Ag2BeSiS4 [I-4] by r²SCAN => compression modulus 74 GPa
LiScSe2 [R-3m] by HSE => calculated minimum direct band gap 3.00 eV, calculated SOC-corrected band gap 1.85 eV
Tc2FeAl3 [Pmmm] by r²SCAN => magnetic moment per atom 0.0 μ_B/atom
Ti2Cr4Si5 [Ibam] by r²SCAN+DMFT at 600 K with a fixed double counting, paramagnetic => energy gap from paramagnetic DMFT 0.0 eV, effective mass enhancement from dynamical mean-field theory 1.27, Sommerfeld coefficient γ per formula unit from DMFT 18.3 mJ/(mol K²), largest DMFT instantaneous on-site magnetic moment (z component) 1.93 μB, max. long-lived local moment mz (DMFT, PM phase) 0.30 μB